Simulation summary

Pt4CuGa (space group C2/m), (100) surface, 5.5 Å film by HSE06 -> work function 5.7 eV
FeIr3 (space group Pm-3m), Mo substituting for Fe, 11.1% Mo by PBEsol -> lattice constant a 3.784 Å, mean distance from the doped site to its 12 nearest neighbours 2.687 Å
AlN (space group R3m, #160), neutral N vacancy (site 1 of 5), simulation box of 70 atoms by DD-RSH-CAM -> computed widest gap near the Fermi level 3.282 eV, computed gap between filled and empty levels 1.647 eV, net spin moment of the cell 1 μB, largest spin moment on one atom 0.066 μB [experiment: undoped AlN (wurtzite, P63mc): band gap 6.2 eV (300 K, direct)]
AlGaInP3 (space group P21, #4), neutral P-on-Ga antisite, simulation box of 24 atoms by r2SCAN -> mean outward shift of the defect site's first shell of neighbours 0.029 Å, largest shift of a host atom 0.408 Å
MoTi2CrN4 (space group P3m1, #156), (11-20) slab, 5.6 Å thick film by PBEsol -> mean distance to the nearest neighbour 1.967 Å, distance between the film's outermost nuclei 4.113 Å, shortest distance between two atoms 1.872 Å
GaNi4Fe3 (space group I4/mmm, #139) by r2SCAN -> computed band gap 0.0 eV
CrSCl (space group P3m1), sheet, 1 layer by HSE06 (remark: doubtful) -> ionization potential 7.9 eV
Ce4TeSe3F4 (space group I4mm, #107) by SevenNet-0 (machine-learned potential) -> bulk modulus 58 GPa
GaAl3As3Sb (space group P3m1), neutral As vacancy (next to 3 Al and 1 Ga), 32-atom cell by r2SCAN (remark: doubtful: the moment doesn't fit the electron count, so bands are partly filled on this k-mesh) -> net spin moment of the cell 0.889 μB, largest spin moment on one atom 0.094 μB
D022 TaAl3 (space group I4/mmm), Ir substituting for Ta, 1 in 9 by r2SCAN+D3(BJ)-ATM -> substitution energy 0.2 eV
Mg2Li4SiGe (space group Cmm2, #35), substitutional P impurity at the Si site, 1-in-4 replacement by HSE06 (remark: doubtful) -> net spin moment of the cell 0.000 μB, largest spin moment on one atom 0.000 μB
CuPd12Sb3 (space group P4/mmm, #123), neutral Sb-on-Pd antisite (site 4 of 5), 32-site supercell, all Δμ = 0 relative to the elemental phases by PBEsol -> defect formation energy -0.2 eV